Computed values

* MgRuGa2 (space group P21/c): BEEF-vdW (remark: doubtful: it includes the strain energy of another functional's geometry) ΔHf -0.3 eV/atom
* tetragonal Cr1 Mo4 Ta3 (space group #123), cobalt-for-chromium substitution (Co(Cr)), 1 in every 4 substituted: SevenNet-l3i5 (machine-learned potential) substitution energy 0.0 eV
* LiTlHgTe2 (space group C2/m): HSE shortest interatomic contact 2.800 Å
* orthorhombic Cr2 Mn1 O8 Te1 (space group #65), (100) surface, 9.5 Å thick: r²SCAN (remark: not the ground state; doubtful) surface energy γ 1.0 J m-2
* tetragonal Al2 Gd2 O7 Sr1 (space group #139), neutral missing oxygen atom (v(O)) (site 2 of 3), simulation box of 48 atoms: GGA-PBEsol total spin magnetic moment of the cell 56 μ_B, largest local spin magnetic moment μ_spin 6.899 μ_B
* tetragonal Pd4 Sb4 Ti3 (space group #121): M06-SX theoretical band gap Eg 1.0 eV
* rhombohedral Al1 As2 B1 (space group #160), (11-20) surface, 3.7 Å thick: r²SCAN surface energy γ 0.5 J m-2
* tetragonal As1 Cu1 In2 Te2 (space group #119), (100) surface, 8.7 Å thick: HSE12 electron affinity 3.9 eV
* tetragonal Ga1 Mg1 Pt2 (space group #139), neutral missing magnesium atom (v(Mg)), simulation box of 32 atoms: rMS-RPBEl electronic DOS in a window of about ±0.4 eV centered on the Fermi energy 0.220 states/eV per atom
* tetragonal Co4 Ni4 Pt1 (space group #139), (110) surface, 15.9 Å thick: GGA-PBEsol electronic DOS in a window of about ±0.2 eV centered on the Fermi energy 1.064 states/eV per atom, spin polarisation of the electronic states near the Fermi level -66.73 %, largest local spin magnetic moment μ_spin 1.945 μ_B
* rhombohedral Mg2 Pb3 S3 Se2 (space group #160), (11-20) surface, 6.0 Å thick: r²SCAN electron affinity 4.1 eV
* WB2 (space group R-3m), (11-20) surface, 7.5 Å film: r²SCAN work function φ 4.9 eV
* Cs2AuSb (space group Cmcm), neutral Sb vacancy, 32-atom cell, from the pure elements: DFT-LDA (remark: doubtful: it includes the strain energy of another functional's geometry) E_f 3.1 eV
* TiCoGe2 (space group P4/nmm), neutral Ti vacancy, 32-atom cell: vdW-DF2 electronic DOS in a window of about ±0.4 eV centered on the Fermi energy 0.628 states/eV per atom
* CuBiHfS4 (space group Imma), Ta substituting for Hf, 1 in 4: GGA-PBEsol substitution energy 1.9 eV
* monoclinic Cr1 F4 Na2 (space group #14), (010) surface, 4.7 Å thick: vdW-DF-C09 ionisation energy 3.2 eV
* monoclinic Cu2 In2 Sb1 (space group #12), nickel-for-copper substitution (Ni(Cu)), 1 in every 12 substituted: r²SCAN electronic DOS in a window of about ±0.4 eV centered on the Fermi energy 0.367 states/eV per atom
* MgCu2SiS4 (space group Pmn21), Hf substituting for Cu, 1 in 8: r2SCANh (remark: doubtful: differences from other cells or methods may come from unequal k-meshes, smearings or other settings) largest local spin magnetic moment μ_spin 0.474 μ_B
* rhombohedral Cd5 Mg1 S6 (space group #146), antimony-for-sulfur substitution (Sb(S)) (site 4 of 4), 16.7% Sb-doped: r²SCAN cell parameter a 7.226 Å, c-axis length 21.03 Å, ⟨d⟩ from the doped site to its 4 NNs 2.762 Å, ΔV/V (per-atom volumes) 6.017 %
* trigonal P1 Pt2 Se15 Sn4 Ta2 (space group #156), large pair separation: HISS electronic DOS in a window of about ±0.4 eV centered on the Fermi energy 0.209 states/eV per atom
* rhombohedral Al4 In1 N2 P3 (space group #160): r²SCAN theoretical widest DOS gap near the Fermi level EF 0.206 eV, theoretical energy of the lowest unoccupied state relative to the highest occupied state 0.206 eV
* Cu1 In4 Ni1, (101) surface slab, ≈7-Å-thick layer, film plane {111} in the underlying cubic frame: rev-vdW-DF2 work function φ 4.3 eV
* tetragonal Mn1 Ti1 W2 (space group #129), (100) surface, 6.5 Å thick: GGA-PBEsol (remark: doubtful) surface energy γ 3.2 J m-2
* tetragonal ordered Hg0.2Zn0.8S (space group #82), neutral native zinc interstitial (Zn(i)), simulation box of 40 atoms: DD-r2SCANH theoretical energy of the lowest unoccupied state relative to the highest occupied state 1.760 eV
* monoclinic Mg2C3 (magnesium sesquicarbide) (space group #12), (010) surface, 11.6 Å thick: HSE electron affinity 2.1 eV
* monoclinic CoCrO4 (cobalt chromate) (space group #15): PBEsol+DMFT long-time d-shell moment in the paramagnet (maximum over sites) 2.758 μ_B, largest instantaneous d-electron local moment 2.815 μ_B
* monoclinic Ag1 O7 P2 Sc1 (space group #5), neutral missing oxygen atom (v(O)) (site 3 of 4), simulation box of 33 atoms: GGA-PBEsol average outward displacement of the defect's nearest neighbors 0.007 Å, maximum change in position of a host atom 1.299 Å
* LaYAgZn (space group F-43m), (110) surface, 15.5 Å film: GGA-PBEsol work function φ 3.2 eV
* tetragonal Be1 Os1 Si1 (space group #107): TPSS (remark: doubtful: it includes the strain energy of another functional's geometry) ΔHf -0.5 eV/atom
* monoclinic Ba2 C1 I2 N2 (space group #12), (010) surface, 11.9 Å thick: r²SCAN (remark: doubtful: the cells may differ in a second way, such as a distortion that only some of them made, so their differences needn't come from the stated change) surface energy γ 0.3 J m-2
* cubic H6 Ru1 Sr2 (space group #225), (111) surface, 13.0 Å thick: r2SCAN+SOC surface energy γ 0.5 J m-2
* orthorhombic CsBF4 (cesium tetrafluoroborate) (space group #62): HISS theoretical band gap Eg 10.9 eV